Computed values

Crystal  Space group  Case  Functional  Remark  Result
Rb2Cu2HfS4  C222  -1.5% uniaxial strain along [001]  HSE06  -  volume 24.8 Å³/atom
LaSnSbO6  P312  -  r2SCAN  -  formation energy -2.35 eV/atom
orthorhombic Sc$_4$AsP$_2$Te  Cmmm  -  PBEsol  -  calculated band gap 0.00 eV
orthorhombic Ta$_2$HfMoP$_4$  Pmm2  -  r2SCAN  doubtful  electron-phonon coupling constant λ 0.088; electrons' mean free path at 300 K 18.10 nm